DFT results

Crystal & Symmetry & System & Method & Remark & Result \\
\hline
Br4 Nb1 O1 Rb1 & C2, No. 5 & Ba substituting for Rb, 1 in 4 & r²SCAN+D3(BJ) & - & a-axis lattice constant 13.21 Å; lattice parameter b 4.052 Å; c lattice constant 7.699 Å; average nearest-neighbor distance at the 8-coordinate dopant site 3.340 Å; volumetric strain based on volume per atom -1.230 % \\
Ge4 Ru3 W1 & R3, No. 146 & - & DFT-r2SCAN & - & a-axis lattice constant 6.920 Å; c lattice constant 8.435 Å \\
Mn2 Ti3 Zr1 & P4/mmm, No. 123 & Co substituting for Mn, 12.5% Co & DFT-r2SCAN & - & a-axis lattice constant 3.003 Å; c lattice constant 10.24 Å; average nearest-neighbor distance at the 8-coordinate dopant site 2.583 Å; volumetric strain based on volume per atom -0.407 % \\
Al5 Rh6 Ti1 & Cmmm, No. 65 & - & DFT-r2SCAN & - & a-axis lattice constant 4.230 Å; lattice parameter b 12.68 Å; c lattice constant 6.034 Å \\
Bi1 Sb1 Sc2 Ti2 & I4mm, No. 107 & - & DFT-r2SCAN & - & a-axis lattice constant 4.074 Å; c lattice constant 15.55 Å \\
Mg2YCu2Ge2 & R-3m & - & DFT-r2SCAN & - & a-axis lattice constant 4.217 Å; c lattice constant 24.29 Å; volumetric mass density 5.457 g cm⁻³; mean nearest-neighbour (NN) spacing 2.614 Å; minimum nearest-neighbour distance 2.439 Å \\
Ge1 Ti3 & I4/mmm, No. 139 & Bi substituting for Ge, 1 in 9 & DFT-r2SCAN & - & a-axis lattice constant 3.903 Å; c lattice constant 8.591 Å; average nearest-neighbor distance at the 12-coordinate dopant site 2.942 Å; volumetric strain based on volume per atom 1.871 % \\
Co1 Fe5 & P4/mmm, No. 123 & Ni substituting for Co, 1 in 4 & DFT-PBEsol & - & a-axis lattice constant 2.797 Å; c lattice constant 8.452 Å; average nearest-neighbor distance at the 8-coordinate dopant site 2.436 Å; volumetric strain based on volume per atom 0.260 % \\
Ge1 Mn2 Ta1 & P4/mmm, No. 123 & Pb substituting for Ta, 1 in 8 & DFT-PBEsol & - & a-axis lattice constant 4.121 Å; c lattice constant 3.061 Å; average nearest-neighbor distance at the 8-coordinate dopant site 2.615 Å; volumetric strain based on volume per atom 1.452 % \\
Au5 La4 Y1 & P4/mmm, No. 123 & - & DFT-r2SCAN & - & a-axis lattice constant 3.724 Å; c lattice constant 18.77 Å; volumetric mass density 10.39 g cm⁻³; mean nearest-neighbour (NN) spacing 3.207 Å; minimum nearest-neighbour distance 3.099 Å \\
AlB2 & P6/mmm & Si substituting for Al, 1 in 8 & DFT-r2SCAN & - & a-axis lattice constant 2.994 Å; c lattice constant 3.290 Å; average nearest-neighbor distance at the 12-coordinate dopant site 2.399 Å; volumetric strain based on volume per atom 0.748 % \\
MnAl2Si & P63/mmc & - & DFT-r2SCAN & - & a-axis lattice constant 3.970 Å; c lattice constant 7.943 Å \\
Ge2 S1 Te1 & P21/m, No. 11 & - & DFT-HSE06 & - & a-axis lattice constant 5.979 Å; lattice parameter b 4.017 Å; c lattice constant 8.353 Å; volumetric mass density 5.105 g cm⁻³; mean nearest-neighbour (NN) spacing 2.579 Å; cell angle beta (conventional cell) 98.59 degrees \\
Na2Li2RuO4 & C2/m & Ni substituting for Li, 1 in 6 & DFT-r2SCAN & not the ground state & a-axis lattice constant 10.62 Å; lattice parameter b 3.184 Å; c lattice constant 7.514 Å; average nearest-neighbor distance at the 4-coordinate dopant site 1.956 Å; volumetric strain based on volume per atom 1.231 % \\
Co1 Cu3 Ti4 & P4mm, No. 99 & Mo substituting for Ti (site 1 of 3), 1 in 16 & DFT-r2SCAN & - & a-axis lattice constant 4.318 Å; c lattice constant 5.918 Å; average nearest-neighbor distance at the 14-coordinate dopant site 2.813 Å; volumetric strain based on volume per atom -0.305 % \\
pyrochlore europium stannate & - & N substituting for O (next to 4 Eu), 1 in 28 & DFT-PBEsol & - & a-axis lattice constant 10.49 Å; average nearest-neighbor distance at the 4-coordinate dopant site 2.271 Å; volumetric strain based on volume per atom 0.004 % \\